Calculated properties

crystal	space group	case	functional	ionisation energy [eV]
ZrNbNO3	P21	(100) surface, 5.0 Å film	HSE06	7.77